DFT results

ωB97M-V//ωB97X-D3(BJ) gives the gas-phase dissociative electron attachment e⁻ + SiF3(Me-amd) → SiF2(Me-amd) + F⁻ (Me-amd: N,N'-dimethylacetamidinato) (remark: not checked against measurements) a thermodynamic threshold (T = 0 K) of 3.63 eV.
HSE06 predicts that F on O's site next to a vacancy of O in monoclinic HfO2 [P21/c] (charge 0, spin 1/2, on the O site with 4 Hf at a mean 2.20 Å and the O site with 3 Hf at a mean 2.08 Å, about C1 symmetry, nucleus: F with 3 Hf at 2.13 to 2.26 Å, part of the defect, 2.21 Å from the atom with the most spin) has a Voronoi atomic spin population ρ of 0.049 electrons and a p contribution to the site's PAW-sphere spin magnetisation of 0.007 electrons.
HSE06 on r2SCAN geometries gives a primary knock-on silicon atom in silicon [Fd-3m, No. 227] (bonded to 4 Si, 144-atom cell at 0 K, kicked along [0.29 0 -1], 44° from pointing at a bonded neighbour, on a line that passes 1.4 Å from the Si atom 4.3 Å ahead, one trajectory after a recoil of 24.8 eV) (remark: not checked against measurements) a maximum potential energy along the trajectory relative to the perfect crystal of 20.46 eV.
ωB97M-V//ωB97X-D3(BJ) gives gaseous Si(SiH3)Cl3 (name: trichloro(silyl)silane) a vertical ionization potential of 10.61 eV and an AIE of 9.74 eV.
HSE06 predicts that substitutional defect Ag_S in an unsupported 2H-WS2 sheet one monolayer thick has a charge state with the lowest formation energy at midgap E_F of 0.00 e, a largest stable q (signed) of 1 e and a smallest stable q (signed) of -1 e.
HSE06 (relaxed in HSE06) predicts that H_i defect in amorphous In-Zn oxide, cation ratio In:Zn = 1:2 (mean over samples) (remark: a learned potential made the glass; the activation energy is too high, to judge by measurements) has a long-range diffusion barrier relative to the most stable site, q = +1 of 1.34 eV.
RPBE gives C interstitial at the asymmetric 64° (8 -9 1 12)/(3 2 -5 -18) grain boundary in hcp Ru (site ranked 55 of 106 from the most stable by a learned potential, 0.8 solute atoms per nm²) (remark: not checked against measurements) a segregation energy relative to the most stable bulk Ru site (negative = bound) of -0.65 eV.
HSE06+D3(BJ)//r2SCAN+rVV10 gives Ni_4 cluster on 1L-MoS2 (unreacted with the surface) (remark: the same calculation in r2SCAN+rVV10 missed its lab check; the program warned about an electronic state) an energy of the heaped or upright form less the flat-lying form of 0.07 eV.
r2SCAN+rVV10 predicts that Hf(OMe)4 adsorbed on amorphous SiO2 with 4.1 F per nm² (coverage 0.69 per nm², reacted: split into HfC3H9O3 (on O) and CH3O (on Si), 1 Hf-O bond opened) (remark: not checked against measurements; one small patch, and a learned potential made the glass; counts from the monomer, though the vapour can be largely dimers; the surface is metastable, as it has a lower form; other products may be lower) has a reactive adsorption energy relative to the gas-phase molecule (negative = exothermic) of -1.58 eV.
r2SCAN-D4//ωB97X-D3(BJ) gives the gas-phase dissociation GeCl2(OMe) → GeCl2 + OCH3 (remark: not checked against measurements) a bond dissociation energy at 0 K of 1.70 eV.
binary-encounter-Bethe (BEB) theory on Hartree-Fock orbitals with an ωB97M-V threshold predicts that gaseous NiCl2(NCMe) (name: (acetonitrile)dichloronickel) (remark: not checked against measurements; Hartree-Fock's electronic state may differ from DFT's) has a total electron-impact ionization cross section at 70 eV of 14.6 Å², a total electron-impact ionization cross section at 100 eV of 14.4 Å², a total electron-impact ionization cross section at 200 eV of 11.8 Å², a total electron-impact ionization cross section at 500 eV of 7.19 Å² and a total electron-impact ionization cross section at 1000 eV of 4.45 Å².
ωB97M-V/SMD//B3LYP-D4 with 12 explicit outer waters gives [VO2(C2O4)(H2O)]⁻(aq) (trigonal bipyramidal, singlet, ligand bound by 2 carboxyl O; ligand, in any protonation state: oxalate) a Σq_IAO(outer H2O) of -0.12 e.